First-principles data

[DFT-PBE] SiC3 [P-4m2]: Debye temperature from elastic wave velocities = 1447 K
[MACE-MPA-0+D3(BJ) (machine-learned potential)] In3SbP2 [Cc]: Debye temperature from elastic wave velocities = 230.6 K
[DFT-r2SCAN] TiTaC2 [P4/mmm]: Debye temperature from elastic wave velocities = 723.5 K
[DFT-PBEsol] In2AlGaSb3As [Amm2]: Debye temperature from elastic wave velocities = 233.2 K
[DFT-PBE] Ga4PAs2Sb [Pm] (remark: doubtful): Debye temperature from elastic wave velocities = 312.3 K
[PET-MAD-S 1.6 (machine-learned potential)] ReGe2 [I4/mmm]: Debye temperature from elastic wave velocities = 269.1 K
[GFN1-xTB (tight binding)] In3AlN4 [Pm]: Debye temperature from elastic wave velocities = 318.1 K
[r2SCAN+D3(BJ)] CuAu-ordered Ga2PAs: Debye temperature from elastic wave velocities = 396.4 K
[DFT-PBE] B2AsSb [P-4m2]: Debye temperature from elastic wave velocities = 547.4 K
[DFT (LDA)] VTiCN [P4/mmm]: Debye temperature from elastic wave velocities = 985.7 K
[rev-vdW-DF2] CsGeBrI2 [P4/mmm]: Debye temperature from elastic wave velocities = 162.3 K
[PBEsol+D3(BJ)] Ga3NPAs [Imm2]: Debye temperature from elastic wave velocities = 402.9 K
[DFT-PBEsol] BaZnC2O6 [R-3m]: Debye temperature from elastic wave velocities = 363.8 K
[DFT (LDA)] copper gallium sulfide (CuGaS2) [R-3m]: Debye temperature from elastic wave velocities = 410.8 K [observed: CuGaS2 (I-42d): Debye temperature = 356 K (limit T to 0 K)]
[MACE-MPA-0 (machine-learned potential)] Al4PAs3 [Pc]: Debye temperature from elastic wave velocities = 394.2 K
[DFT (LDA)] wurtzite gallium phosphide [P6_3mc]: Debye temperature from elastic wave velocities = 431.3 K [observed: GaP (F-43m): Debye temperature = 446 K (300 K)]